DFT results

Calculations on an In atom (bonded to 4 O at 2.01 to 2.17 Å) in amorphous InGaZnO4 of low density (5.24 g/cm³) (defect-free, quenched sample 2) with HSE06 on r2SCAN geometries (remark: such values missed their lab check, which had only other elements; a learned potential made the glass) yield a C_Q(¹¹⁵In) of 289 MHz.

Calculations on P on Ga's site in zinc-blende GaAs [F-43m] (charge +2, no free-carrier scattering, 1e20 defects/cm³) with r2SCAN + T-matrix and Boltzmann transport (remark: this method missed its lab check on dopants that give free carriers) yield a lattice thermal conductivity κ_L at 300 K in the mass-only approximation for defect scattering of 38.0 W/(m K).